Relaxed structures from a DFT study of Re on Cd's site in CdTe (F-43m)

They can include metastable forms and reference structures, such as a clean host or a free molecule. Learned potentials proposed many of the starting structures, and made any amorphous part.

A periodic cell (Cd107ReTe108, net moment 5 μB), relaxed in HSE06:
216
Lattice="0 0 19.6721 0 19.6724 0 -19.6724 0 0" pbc="T T T"
Cd -13.114 0 0
Cd -6.559 0 0
Re 0.001 0 0
Cd -16.405 3.268 0
Cd -9.836 3.279 0
Cd -3.268 3.268 0
Cd -13.12 6.553 0.001
Cd -6.553 6.553 -0.002
Cd 0 6.559 0
Cd -16.394 9.836 0
Cd -9.836 9.836 0
Cd -3.279 9.836 0
Cd -13.12 13.12 -0.002
Cd -6.553 13.12 0.001
Cd 0 13.114 0
Cd -16.406 16.405 -0.001
Cd -9.837 16.394 0
Cd -3.268 16.405 0
Te -18.075 1.598 1.597
Te -11.475 1.639 1.64
Te -4.916 1.637 1.637
Te -14.762 4.91 1.638
Te -8.195 4.917 1.639
Te -1.637 4.916 1.637
Te -18.033 8.197 1.64
Te -11.477 8.195 1.638
Te -4.917 8.195 1.639
Te -14.755 11.477 1.639
Te -8.195 11.477 1.638
Te -1.639 11.475 1.64
Te -18.035 14.757 1.637
Te -11.477 14.755 1.639
Te -4.91 14.762 1.638
Te -14.757 18.035 1.637
Te -8.197 18.033 1.64
Te -1.597 18.076 1.597
Cd -16.405 0.001 3.267
Cd -9.836 0 3.279
Cd -3.268 -0.001 3.267
Cd -13.116 3.279 3.278
Cd -6.556 3.277 3.277
Cd 0 3.268 3.268
Cd -16.394 6.556 3.278
Cd -9.836 6.557 3.277
Cd -3.277 6.555 3.277
Cd -13.116 9.837 3.277
Cd -6.557 9.836 3.277
Cd 0 9.836 3.279
Cd -16.396 13.118 3.277
Cd -9.837 13.116 3.277
Cd -3.278 13.116 3.278
Cd -13.118 16.396 3.277
Cd -6.556 16.394 3.278
Cd -0.001 16.406 3.267
Te -14.762 1.638 4.91
Te -8.195 1.639 4.917
Te -1.637 1.637 4.916
Te -18.034 4.91 4.91
Te -11.476 4.917 4.917
Te -4.917 4.917 4.917
Te -14.755 8.196 4.917
Te -8.196 8.196 4.917
Te -1.639 8.195 4.917
Te -18.033 11.477 4.917
Te -11.476 11.476 4.917
Te -4.917 11.476 4.917
Te -14.755 14.755 4.917
Te -8.196 14.755 4.917
Te -1.638 14.762 4.91
Te -18.035 18.035 4.915
Te -11.477 18.033 4.917
Te -4.91 18.034 4.91
Cd -13.12 0.002 6.552
Cd -6.553 -0.001 6.552
Cd 0 0 6.558
Cd -16.394 3.279 6.556
Cd -9.836 3.278 6.557
Cd -3.277 3.277 6.555
Cd -13.115 6.557 6.557
Cd -6.557 6.557 6.557
Cd 0.001 6.553 6.552
Cd -16.395 9.837 6.557
Cd -9.836 9.836 6.557
Cd -3.278 9.836 6.557
Cd -13.116 13.116 6.557
Cd -6.557 13.116 6.557
Cd -0.002 13.12 6.552
Cd -16.396 16.396 6.555
Cd -9.837 16.395 6.557
Cd -3.278 16.394 6.556
Te -18.033 1.64 8.197
Te -11.477 1.638 8.195
Te -4.917 1.639 8.195
Te -14.755 4.917 8.197
Te -8.196 4.917 8.197
Te -1.639 4.917 8.195
Te -18.034 8.195 8.195
Te -11.475 8.196 8.197
Te -4.917 8.196 8.197
Te -14.755 11.476 8.197
Te -8.196 11.476 8.197
Te -1.638 11.477 8.195
Te -18.033 14.755 8.195
Te -11.476 14.755 8.197
Te -4.917 14.755 8.196
Te -14.755 18.033 8.195
Te -8.195 18.034 8.195
Te -1.639 18.033 8.197
Cd -16.394 0 9.836
Cd -9.836 0 9.836
Cd -3.279 0 9.836
Cd -13.115 3.278 9.836
Cd -6.557 3.278 9.836
Cd 0 3.279 9.836
Cd -16.395 6.557 9.836
Cd -9.836 6.557 9.836
Cd -3.278 6.557 9.836
Cd -13.115 9.836 9.836
Cd -6.557 9.836 9.836
Cd 0 9.836 9.836
Cd -16.395 13.116 9.836
Cd -9.836 13.115 9.836
Cd -3.278 13.116 9.836
Cd -13.116 16.395 9.836
Cd -6.557 16.395 9.836
Cd 0 16.394 9.836
Te -14.755 1.639 11.477
Te -8.195 1.638 11.477
Te -1.639 1.639 11.475
Te -18.033 4.917 11.477
Te -11.476 4.917 11.476
Te -4.917 4.917 11.476
Te -14.755 8.196 11.476
Te -8.196 8.196 11.476
Te -1.638 8.195 11.478
Te -18.034 11.477 11.477
Te -11.476 11.476 11.476
Te -4.917 11.476 11.476
Te -14.755 14.755 11.476
Te -8.196 14.755 11.476
Te -1.639 14.755 11.477
Te -18.033 18.033 11.475
Te -11.477 18.034 11.477
Te -4.917 18.033 11.477
Cd -13.12 -0.001 13.119
Cd -6.553 0.002 13.119
Cd 0 0 13.113
Cd -16.396 3.277 13.117
Cd -9.836 3.278 13.115
Cd -3.278 3.278 13.116
Cd -13.116 6.557 13.115
Cd -6.557 6.557 13.115
Cd -0.002 6.553 13.12
Cd -16.395 9.836 13.115
Cd -9.836 9.836 13.115
Cd -3.278 9.836 13.115
Cd -13.115 13.115 13.115
Cd -6.557 13.116 13.115
Cd 0.001 13.12 13.119
Cd -16.394 16.394 13.116
Cd -9.836 16.395 13.115
Cd -3.277 16.396 13.117
Te -18.035 1.637 14.757
Te -11.477 1.639 14.755
Te -4.91 1.638 14.762
Te -14.755 4.917 14.755
Te -8.196 4.917 14.755
Te -1.638 4.91 14.762
Te -18.033 8.195 14.755
Te -11.476 8.196 14.755
Te -4.917 8.196 14.755
Te -14.755 11.476 14.755
Te -8.196 11.476 14.755
Te -1.639 11.477 14.755
Te -18.034 14.762 14.762
Te -11.476 14.755 14.755
Te -4.917 14.755 14.755
Te -14.762 18.034 14.762
Te -8.195 18.033 14.755
Te -1.637 18.036 14.757
Cd -16.405 0 16.404
Cd -9.836 0 16.393
Cd -3.267 0.001 16.405
Cd -13.117 3.277 16.395
Cd -6.556 3.278 16.394
Cd -0.001 3.267 16.405
Cd -16.396 6.555 16.395
Cd -9.836 6.557 16.394
Cd -3.278 6.556 16.394
Cd -13.116 9.836 16.394
Cd -6.557 9.836 16.394
Cd 0 9.836 16.393
Cd -16.394 13.116 16.394
Cd -9.836 13.115 16.394
Cd -3.277 13.118 16.395
Cd -13.116 16.394 16.394
Cd -6.555 16.395 16.395
Cd 0 16.405 16.404
Te -14.757 1.637 18.035
Te -8.197 1.639 18.033
Te -18.035 4.915 18.035
Te -11.477 4.917 18.033
Te -4.91 4.91 18.034
Te -14.755 8.195 18.033
Te -8.195 8.195 18.034
Te -1.639 8.197 18.033
Te -18.033 11.475 18.033
Te -11.477 11.477 18.034
Te -4.917 11.477 18.033
Te -14.762 14.762 18.034
Te -8.195 14.755 18.033
Te -1.637 14.757 18.035
Te -11.475 18.033 18.033
Te -4.916 18.035 18.035
Te -1.598 1.598 18.076
Te -18.075 18.075 18.074

A periodic cell (Cd107ReTe108, charge +1), relaxed in HSE06:
216
Lattice="0 0 19.6721 0 19.6724 0 -19.6724 0 0" pbc="T T T"
Cd 0.001 0.002 0.002
Cd -16.394 3.278 0
Cd -9.841 3.279 0
Cd -3.275 3.279 0
Cd -13.117 6.556 0.003
Cd -6.558 6.562 0
Cd -16.394 9.837 0
Cd -9.835 9.838 0.003
Cd -13.116 13.115 0
Cd -6.557 13.115 0
Cd 0 13.115 0
Cd -16.394 16.393 0
Cd -3.281 16.393 0.002
Cd -6.558 19.669 0
Te -18.043 1.646 1.649
Te -11.476 1.642 1.642
Te -4.916 1.637 1.635
Te -14.745 4.911 1.649
Te -8.2 4.921 1.634
Te -1.64 4.915 1.642
Te -18.033 8.193 1.639
Te -11.47 8.191 1.645
Te -4.921 8.197 1.642
Te -14.753 11.474 1.641
Te -8.19 11.466 1.649
Te -1.643 11.476 1.639
Te -18.035 14.756 1.641
Te -11.473 14.754 1.639
Te -4.925 14.764 1.649
Te -14.755 18.036 1.639
Te -8.194 18.033 1.642
Te -1.645 18.038 1.645
Cd -16.397 0.002 3.277
Cd -3.283 0.004 3.281
Cd -13.097 3.282 3.297
Cd -6.558 3.279 3.254
Cd -0.019 3.275 3.297
Cd -16.391 6.555 3.277
Cd -9.833 6.554 3.281
Cd -3.27 6.567 3.27
Cd -19.669 9.84 3.275
Cd -13.114 9.835 3.28
Cd -6.562 9.818 3.297
Cd -16.394 13.115 3.278
Cd -9.834 13.112 3.277
Cd -3.281 13.118 3.277
Cd -13.119 16.39 3.275
Cd -6.554 16.412 3.297
Cd -0.002 16.395 3.28
Cd -9.846 19.664 3.269
Te -14.752 1.642 4.918
Te -8.193 1.644 4.907
Te -18.036 4.915 4.918
Te -4.923 4.914 4.906
Te -14.749 8.191 4.924
Te -1.639 8.197 4.918
Te -18.033 11.476 4.921
Te -11.47 11.47 4.924
Te -4.921 11.473 4.918
Te -14.755 14.754 4.921
Te -8.194 14.757 4.918
Te -1.645 14.76 4.924
Te -18.039 18.038 4.924
Te -11.476 18.032 4.917
Te -1.677 1.647 4.956
Te -11.438 4.911 4.956
Te -8.19 8.159 4.956
Te -4.926 18.07 4.955
Cd -19.664 6.566 6.549
Cd -3.271 9.845 6.548
Cd -9.845 16.385 6.549
Cd -13.124 19.664 6.548
Cd -6.599 0.018 6.574
Cd -0.003 0.004 6.561
Cd -9.818 3.239 6.576
Cd -16.394 3.279 6.553
Cd -3.297 3.319 6.574
Cd -6.518 6.539 6.576
Cd -13.113 6.554 6.561
Cd -16.391 9.838 6.559
Cd -9.833 9.834 6.561
Cd -13.117 13.112 6.56
Cd -6.558 13.115 6.553
Cd 0.001 13.118 6.56
Cd -16.397 16.393 6.56
Cd -3.283 16.396 6.561
Te -18.028 1.637 8.195
Te -11.487 1.644 8.201
Te -14.759 4.92 8.194
Te -1.628 4.913 8.201
Te -18.036 8.197 8.2
Te -11.438 8.159 8.204
Te -4.923 8.208 8.201
Te -14.745 11.466 8.204
Te -8.199 11.481 8.194
Te -1.64 11.473 8.2
Te -4.916 14.749 8.195
Te -18.043 14.764 8.204
Te -11.476 14.757 8.2
Te -14.752 18.033 8.2
Te -8.192 18.022 8.202
Te -1.677 18.07 8.204
Te -5.056 1.777 8.334
Te -8.057 4.778 8.337
Cd -9.819 0.018 9.795
Cd -19.649 3.279 9.836
Cd -13.14 3.279 9.836
Re -6.556 3.277 9.838
Cd -3.297 6.54 9.795
Cd -16.394 6.562 9.836
Cd -13.097 9.818 9.832
Cd -0.019 9.818 9.84
Cd -6.558 9.861 9.836
Cd -16.394 13.115 9.836
Cd -9.841 13.115 9.836
Cd -3.275 13.115 9.836
Cd -13.097 16.412 9.84
Cd -6.558 16.37 9.836
Cd -0.019 16.412 9.833
Cd -16.394 19.669 9.836
Cd -3.297 0.018 9.875
Cd -9.818 6.539 9.876
Te -8.06 1.777 11.338
Te -5.056 4.781 11.338
Te -14.759 1.637 11.478
Te -1.629 1.644 11.471
Te -18.028 4.92 11.478
Te -11.487 4.914 11.471
Te -14.752 8.197 11.473
Te -8.193 8.208 11.471
Te -1.677 8.159 11.468
Te -18.043 11.466 11.469
Te -11.476 11.473 11.473
Te -4.916 11.48 11.478
Te -8.199 14.749 11.478
Te -14.745 14.764 11.469
Te -1.64 14.757 11.473
Te -18.036 18.033 11.473
Te -4.923 18.022 11.471
Te -11.438 18.07 11.468
Cd -13.113 0.004 13.111
Cd -6.518 0.018 13.097
Cd -3.297 3.239 13.097
Cd -16.394 3.279 13.119
Cd -9.819 3.32 13.097
Cd -6.598 6.541 13.097
Cd -13.124 6.567 13.123
Cd -0.003 6.554 13.111
Cd -16.397 9.838 13.112
Cd -9.846 9.845 13.123
Cd -3.283 9.834 13.111
Cd -13.117 13.118 13.113
Cd -6.558 13.115 13.119
Cd 0.001 13.113 13.113
Cd -16.392 16.393 13.113
Cd -9.833 16.396 13.111
Cd -3.271 16.386 13.123
Cd -19.664 19.664 13.123
Te -11.438 1.647 14.717
Te -1.677 4.911 14.717
Te -18.039 8.191 14.749
Te -4.925 8.159 14.717
Te -1.645 11.47 14.749
Te -11.47 14.76 14.749
Te -14.749 18.038 14.749
Te -8.19 18.07 14.717
Te -18.036 1.642 14.754
Te -4.923 1.644 14.765
Te -14.752 4.915 14.754
Te -8.192 4.914 14.766
Te -11.476 8.198 14.755
Te -14.755 11.476 14.751
Te -8.194 11.473 14.754
Te -18.033 14.754 14.751
Te -4.921 14.757 14.754
Te -1.639 18.032 14.755
Cd -16.392 0.002 16.394
Cd -9.833 0.004 16.391
Cd -13.097 3.275 16.375
Cd -6.558 3.279 16.418
Cd -0.019 3.282 16.375
Cd -16.397 6.555 16.395
Cd -9.845 6.566 16.402
Cd -3.283 6.554 16.391
Cd -13.119 9.84 16.397
Cd -6.554 9.818 16.375
Cd -0.002 9.835 16.392
Cd -16.394 13.115 16.394
Cd -9.834 13.118 16.395
Cd -3.281 13.113 16.394
Cd -19.669 16.39 16.397
Cd -13.114 16.395 16.392
Cd -6.561 16.412 16.375
Cd -3.27 19.664 16.402
Te -14.745 1.646 18.023
Te -8.199 1.637 18.038
Te -1.64 1.642 18.031
Te -18.043 4.911 18.023
Te -11.476 4.915 18.03
Te -4.916 4.92 18.038
Te -14.755 8.194 18.033
Te -8.194 8.197 18.03
Te -1.645 8.191 18.028
Te -18.035 11.474 18.031
Te -11.473 11.476 18.033
Te -4.925 11.466 18.023
Te -14.753 14.756 18.031
Te -8.19 14.764 18.023
Te -1.643 14.754 18.033
Te -18.033 18.036 18.033
Te -11.47 18.038 18.028
Te -4.921 18.033 18.03
Cd -13.117 0.002 19.669
Cd 0.001 6.555 19.669
Cd -3.281 9.838 19.669
Cd -9.834 16.392 19.669

A periodic cell (Cd107ReTe108, charge +2, net moment 1 μB), relaxed in HSE06:
216
Lattice="0 0 19.6721 0 19.6724 0 -19.6724 0 0" pbc="T T T"
Cd -13.061 -0.001 0.001
Cd -6.612 0 0
Cd -9.836 3.291 0
Cd -13.132 6.545 0.003
Cd 0 6.597 0
Cd -16.388 9.836 0
Cd -9.836 9.836 0
Cd -3.285 9.836 0
Cd -6.541 13.128 0.003
Cd 0.001 13.076 0
Cd -9.836 16.381 0
Re -19.669 19.669 0.003
Cd -3.29 3.284 0.068
Cd -16.382 16.389 0.067
Te -18.185 1.496 1.487
Te -1.489 18.179 1.488
Te -11.463 1.645 1.645
Te -4.944 1.63 1.631
Te -14.792 4.882 1.635
Te -8.194 4.921 1.636
Te -1.632 4.931 1.632
Te -18.03 8.204 1.642
Te -11.486 8.188 1.633
Te -4.916 8.194 1.636
Te -14.756 11.478 1.637
Te -8.186 11.484 1.633
Te -1.641 11.468 1.642
Te -18.04 14.742 1.632
Te -11.478 14.751 1.637
Te -4.88 14.79 1.635
Te -14.729 18.042 1.632
Te -8.209 18.027 1.645
Cd -9.836 0 3.29
Cd -3.323 0.089 3.323
Cd -13.105 3.283 3.271
Cd -6.579 3.296 3.296
Cd -0.069 3.286 3.292
Cd -16.397 6.563 3.275
Cd -9.838 6.564 3.278
Cd -3.294 6.573 3.294
Cd -13.113 9.834 3.278
Cd -6.559 9.839 3.278
Cd 0 9.836 3.285
Cd -16.378 13.101 3.294
Cd -9.834 13.109 3.278
Cd -3.275 13.109 3.275
Cd -19.605 16.388 3.291
Cd -13.094 16.377 3.296
Cd -6.567 16.389 3.271
Cd -16.351 19.585 3.321
Te -14.785 1.649 4.887
Te -8.194 1.635 4.921
Te -1.631 1.629 4.944
Te -18.037 4.882 4.88
Te -11.478 4.915 4.914
Te -4.918 4.917 4.919
Te -14.759 8.191 4.913
Te -8.196 8.198 4.915
Te -1.636 8.194 4.917
Te -18.036 11.478 4.917
Te -11.476 11.474 4.915
Te -4.912 11.481 4.913
Te -14.753 14.754 4.919
Te -8.193 14.756 4.914
Te -1.635 14.79 4.88
Te -18.041 18.042 4.943
Te -11.478 18.037 4.921
Te -4.887 18.023 4.888
Cd -13.127 0.004 6.545
Cd -19.67 6.545 6.541
Cd -0.002 13.128 6.541
Cd -6.546 19.668 6.545
Cd 0.001 -0.001 6.611
Cd -16.401 3.283 6.567
Cd -9.838 3.28 6.561
Cd -3.296 3.296 6.578
Cd -13.115 6.559 6.558
Cd -6.563 6.564 6.563
Cd -16.394 9.834 6.559
Cd -9.836 9.836 6.559
Cd -3.277 9.839 6.559
Cd -13.11 13.108 6.563
Cd -6.557 13.113 6.558
Cd -16.377 16.377 6.578
Cd -9.835 16.392 6.561
Cd -3.271 16.389 6.567
Te -18.028 1.645 8.209
Te -11.484 1.634 8.189
Te -4.921 1.635 8.194
Te -14.758 4.915 8.194
Te -8.197 4.916 8.197
Te -1.636 4.921 8.193
Te -18.039 8.188 8.187
Te -11.477 8.195 8.196
Te -4.915 8.198 8.196
Te -14.757 11.474 8.197
Te -8.195 11.476 8.196
Te -1.632 11.484 8.187
Te -18.036 14.751 8.194
Te -11.475 14.755 8.197
Te -4.913 14.757 8.194
Te -14.751 18.037 8.194
Te -8.188 18.037 8.189
Te -1.644 18.027 8.209
Cd -16.383 0 9.836
Cd -9.836 0 9.836
Cd -3.29 0 9.836
Cd -13.111 3.28 9.834
Cd -6.561 3.28 9.838
Cd 0 3.291 9.836
Cd -16.394 6.564 9.834
Cd -9.836 6.56 9.836
Cd -3.278 6.564 9.838
Cd -13.113 9.836 9.836
Cd -6.559 9.836 9.836
Cd 0 9.836 9.836
Cd -16.394 13.109 9.838
Cd -9.836 13.112 9.836
Cd -3.278 13.109 9.834
Cd -13.111 16.392 9.838
Cd -6.561 16.393 9.834
Cd 0 16.381 9.836
Te -14.751 1.635 11.478
Te -8.189 1.635 11.483
Te -1.644 1.645 11.463
Te -18.036 4.921 11.478
Te -11.475 4.916 11.475
Te -4.914 4.915 11.478
Te -14.757 8.198 11.476
Te -8.195 8.196 11.477
Te -1.632 8.188 11.486
Te -18.039 11.484 11.486
Te -11.477 11.476 11.477
Te -4.915 11.474 11.476
Te -14.758 14.757 11.479
Te -8.197 14.755 11.475
Te -1.636 14.751 11.479
Te -18.028 18.027 11.463
Te -11.484 18.037 11.484
Te -4.921 18.037 11.478
Cd -6.546 0.004 13.127
Cd 0 0 13.06
Cd -16.377 3.296 13.093
Cd -9.834 3.28 13.111
Cd -3.271 3.283 13.105
Cd -0.002 6.544 13.132
Cd -13.11 6.564 13.11
Cd -6.558 6.559 13.115
Cd -16.395 9.839 13.113
Cd -9.836 9.836 13.113
Cd -3.278 9.833 13.112
Cd -19.67 13.128 13.131
Cd -13.115 13.113 13.115
Cd -6.563 13.108 13.11
Cd -16.401 16.389 13.105
Cd -9.838 16.393 13.111
Cd -3.296 16.377 13.093
Cd -13.127 19.668 13.127
Te -18.041 1.63 14.728
Te -1.631 18.043 14.728
Te -11.478 1.635 14.751
Te -4.887 1.649 14.785
Te -14.754 4.917 14.754
Te -8.194 4.915 14.758
Te -1.634 4.881 14.793
Te -18.036 8.194 14.756
Te -11.476 8.198 14.757
Te -4.912 8.191 14.76
Te -14.76 11.481 14.76
Te -8.196 11.474 14.757
Te -1.636 11.478 14.756
Te -18.037 14.791 14.792
Te -11.478 14.757 14.759
Te -4.918 14.755 14.754
Te -14.784 18.023 14.785
Te -8.194 18.037 14.751
Cd -16.349 0.089 16.349
Cd -3.323 19.584 16.349
Cd -9.836 0 16.383
Cd -19.604 3.284 16.381
Cd -13.094 3.295 16.376
Cd -6.567 3.284 16.401
Cd -16.378 6.573 16.378
Cd -9.834 6.564 16.394
Cd -3.276 6.563 16.397
Cd -13.113 9.839 16.395
Cd -6.56 9.834 16.394
Cd 0 9.836 16.387
Cd -16.397 13.11 16.397
Cd -9.838 13.109 16.394
Cd -3.294 13.1 16.378
Cd -13.105 16.389 16.401
Cd -6.579 16.377 16.376
Cd -0.068 16.388 16.38
Te -14.728 1.629 18.041
Te -8.209 1.645 18.028
Te -18.04 4.931 18.04
Te -11.479 4.921 18.036
Te -4.879 4.881 18.038
Te -14.755 8.194 18.036
Te -8.186 8.188 18.04
Te -1.642 8.204 18.03
Te -18.03 11.469 18.031
Te -11.486 11.484 18.04
Te -4.916 11.478 18.036
Te -1.631 14.741 18.041
Te -14.792 14.791 18.038
Te -8.193 14.751 18.036
Te -11.463 18.027 18.028
Te -4.944 18.043 18.041
Te -1.483 1.49 18.189
Te -18.185 18.179 18.184
Cd -16.38 3.286 19.603
Cd -3.292 16.387 19.603
Cd -6.541 6.544 19.67
Cd -13.132 13.128 19.67

A periodic cell (Cd107ReTe108, charge +1), relaxed in HSE06:
216
Lattice="0 0 19.6721 0 19.6724 0 -19.6724 0 0" pbc="T T T"
Cd -13.091 0 0
Cd -6.582 0.001 0
Cd -9.836 3.283 0
Cd -3.258 3.259 0.038
Cd -13.134 6.539 0.004
Cd -0.001 6.583 0
Cd -16.39 9.836 0
Cd -9.836 9.836 0.001
Cd -3.283 9.837 0
Cd -6.539 13.134 0.004
Cd 0 13.09 0
Cd -16.413 16.412 0.039
Cd -9.836 16.39 0
Re -19.67 19.67 0.002
Te -18.17 1.501 1.503
Te -1.503 18.172 1.502
Te -11.47 1.641 1.642
Te -4.929 1.636 1.634
Te -14.792 4.88 1.632
Te -8.194 4.918 1.637
Te -1.635 4.93 1.635
Te -18.031 8.201 1.642
Te -11.485 8.187 1.633
Te -4.918 8.194 1.637
Te -14.754 11.478 1.637
Te -8.187 11.485 1.633
Te -1.642 11.47 1.642
Te -18.037 14.743 1.635
Te -11.478 14.754 1.637
Te -4.88 14.792 1.632
Te -14.743 18.037 1.634
Te -8.202 18.031 1.642
Cd -9.836 0 3.283
Cd -3.264 0.043 3.263
Cd -13.118 3.276 3.274
Cd -6.566 3.288 3.287
Cd -0.04 3.261 3.259
Cd -16.397 6.555 3.275
Cd -9.839 6.559 3.277
Cd -3.288 6.566 3.287
Cd -13.114 9.834 3.277
Cd -6.559 9.839 3.277
Cd 0 9.836 3.283
Cd -16.385 13.107 3.287
Cd -9.834 13.114 3.277
Cd -3.275 13.118 3.275
Cd -19.633 16.412 3.259
Cd -13.107 16.385 3.287
Cd -6.555 16.397 3.274
Cd -16.409 19.631 3.263
Te -14.791 1.633 4.881
Te -8.194 1.636 4.918
Te -1.634 1.635 4.929
Te -18.041 4.88 4.881
Te -11.481 4.912 4.913
Te -4.919 4.919 4.919
Te -14.76 8.191 4.913
Te -8.197 8.197 4.915
Te -1.637 8.194 4.918
Te -18.035 11.478 4.918
Te -11.475 11.475 4.915
Te -4.912 11.481 4.913
Te -14.753 14.754 4.919
Te -8.191 14.76 4.913
Te -1.632 14.792 4.881
Te -18.038 18.037 4.929
Te -11.478 18.036 4.918
Te -4.881 18.04 4.881
Cd -13.134 0.004 6.539
Cd -19.669 6.539 6.539
Cd -0.003 13.134 6.538
Cd -6.539 19.669 6.539
Cd 0 0 6.582
Cd -16.399 3.275 6.555
Cd -9.839 3.276 6.559
Cd -3.287 3.288 6.566
Cd -13.117 6.556 6.556
Cd -6.561 6.561 6.561
Cd -16.396 9.834 6.559
Cd -9.836 9.836 6.558
Cd -3.277 9.839 6.559
Cd -13.111 13.112 6.561
Cd -6.556 13.117 6.556
Cd -16.386 16.385 6.566
Cd -9.834 16.396 6.558
Cd -3.274 16.397 6.555
Te -18.031 1.641 8.202
Te -11.485 1.632 8.187
Te -4.918 1.636 8.194
Te -14.76 4.912 8.191
Te -8.197 4.914 8.197
Te -1.637 4.918 8.194
Te -18.04 8.187 8.187
Te -11.477 8.195 8.195
Te -4.915 8.197 8.197
Te -14.757 11.475 8.197
Te -8.195 11.477 8.195
Te -1.632 11.485 8.187
Te -18.035 14.754 8.195
Te -11.475 14.758 8.197
Te -4.912 14.76 8.191
Te -14.755 18.035 8.194
Te -8.187 18.04 8.187
Te -1.641 18.031 8.202
Cd -16.39 0 9.836
Cd -9.836 0 9.836
Cd -3.283 0 9.836
Cd -13.114 3.276 9.833
Cd -6.559 3.276 9.839
Cd 0 3.283 9.836
Cd -16.396 6.559 9.833
Cd -9.836 6.558 9.836
Cd -3.277 6.559 9.839
Cd -13.115 9.836 9.836
Cd -6.558 9.836 9.836
Cd 0 9.837 9.836
Cd -16.395 13.114 9.839
Cd -9.836 13.115 9.836
Cd -3.277 13.114 9.833
Cd -13.114 16.396 9.838
Cd -6.559 16.396 9.834
Cd 0 16.39 9.836
Te -14.754 1.636 11.479
Te -8.187 1.632 11.485
Te -1.642 1.642 11.47
Te -18.036 4.918 11.478
Te -11.475 4.915 11.475
Te -4.913 4.912 11.481
Te -14.757 8.197 11.475
Te -8.195 8.195 11.477
Te -1.632 8.187 11.485
Te -18.04 11.485 11.485
Te -11.477 11.477 11.477
Te -4.915 11.475 11.475
Te -14.759 14.76 11.481
Te -8.197 14.757 11.475
Te -1.636 14.754 11.478
Te -18.031 18.031 11.471
Te -11.485 18.04 11.485
Te -4.918 18.036 11.478
Cd -6.539 0.004 13.133
Cd 0 0 13.09
Cd -16.385 3.288 13.106
Cd -9.834 3.277 13.113
Cd -3.275 3.276 13.117
Cd -0.004 6.539 13.133
Cd -13.111 6.561 13.111
Cd -6.556 6.556 13.116
Cd -16.396 9.839 13.113
Cd -9.836 9.836 13.114
Cd -3.277 9.834 13.113
Cd -19.669 13.134 13.133
Cd -13.116 13.116 13.116
Cd -6.562 13.111 13.111
Cd -16.398 16.397 13.117
Cd -9.839 16.396 13.114
Cd -3.287 16.385 13.106
Cd -13.134 19.669 13.133
Te -18.038 1.635 14.743
Te -1.634 18.037 14.743
Te -11.479 1.637 14.754
Te -4.881 1.633 14.792
Te -14.753 4.919 14.753
Te -8.191 4.913 14.76
Te -1.632 4.88 14.792
Te -18.035 8.194 14.754
Te -11.475 8.197 14.757
Te -4.913 8.192 14.759
Te -14.759 11.481 14.76
Te -8.197 11.475 14.757
Te -1.637 11.478 14.754
Te -18.041 14.792 14.792
Te -11.481 14.76 14.76
Te -4.919 14.754 14.753
Te -14.791 18.04 14.792
Te -8.194 18.036 14.754
Cd -16.41 0.042 16.409
Cd -9.837 0 16.389
Cd -19.633 3.261 16.413
Cd -13.107 3.288 16.385
Cd -6.555 3.276 16.398
Cd -16.385 6.566 16.384
Cd -9.833 6.559 16.395
Cd -3.276 6.555 16.397
Cd -13.114 9.839 16.396
Cd -6.559 9.834 16.395
Cd 0 9.837 16.389
Cd -16.397 13.118 16.397
Cd -9.839 13.113 16.395
Cd -3.288 13.106 16.384
Cd -13.117 16.397 16.398
Cd -6.566 16.385 16.385
Cd -0.04 16.413 16.413
Cd -3.262 19.631 16.409
Te -14.743 1.635 18.038
Te -8.202 1.642 18.03
Te -18.037 4.93 18.037
Te -11.478 4.918 18.036
Te -4.88 4.88 18.041
Te -14.754 8.194 18.036
Te -8.187 8.187 18.04
Te -1.642 8.202 18.03
Te -18.03 11.47 18.031
Te -11.485 11.485 18.041
Te -4.918 11.478 18.036
Te -1.635 14.743 18.037
Te -14.791 14.791 18.041
Te -8.194 14.754 18.036
Te -11.47 18.031 18.031
Te -4.929 18.037 18.038
Te -1.5 1.498 18.171
Te -18.17 18.172 18.169
Cd -16.414 3.26 19.633
Cd -3.26 16.412 19.632
Cd -6.539 6.539 19.669
Cd -13.134 13.133 19.669
